HISS predicts that a C dangling bond on a top-layer C_Si antisite back-bonded to three C atoms near the polar-face SiO2/4H-SiC interface (model 4) (0.9 Å into the 4H-SiC from interface 1, the Si face, (0001), of 4H-SiC against SiO2, total charge +1, reaction: C-H + H in a bond of the channel → bare C + H2) (remark: one path at one site in one model; the bonds that change differ from those named; the same calculation in HSE06 missed its lab check) has an energy of the transition state relative to the neutral dangling bond alone, H2 in the gas and a hole at the valence edge of 4H-SiC of -0.76 eV and an energy of the final state relative to the neutral dangling bond alone, H2 in the gas and a hole at the valence edge of 4H-SiC of -1.54 eV.